First-principles data

Th2ZrO6 [P-3m1] was studied in DFT (PBEsol), where its average electron effective mass equals 1.53 m₀.
Te3MoO12 [Pmmm] was studied in DFT (PBEsol), where its DOS within ~0.4 eV of EF equals 0.295 states/eV per atom.
Within DFT (PBEsol), MnPtCu2 [P4/mmm] (at 2.5 GPa) is found to have a cell parameter a of 3.718 Å, a c-axis lattice parameter of 3.688 Å, a theoretical density of 12.28 g/cm³, an average nearest-neighbour interatomic distance of 2.619 Å, a minimum distance from Mn to its nearest neighbors of 2.619 Å and a longest Mn bond length in the first coordination shell of 2.629 Å.
HfZrSe2Te2 [C2/m] was studied in optB88-vdW, where its formation energy from the elements equals -1.21 eV atom⁻¹.